Simulation summary

* SrMg4SO4 [C2/m]: r2SCAN mean distance from S to its 6 nearest neighbours 2.520 Å, mean distance from O to its 6 nearest neighbours 2.312 Å
* SnPb₂MgSe₂S₂ [P2/m, No. 10]: r2SCAN mean distance from S to its 6 nearest neighbours 2.943 Å, mean distance from Se to its 6 nearest neighbours 2.943 Å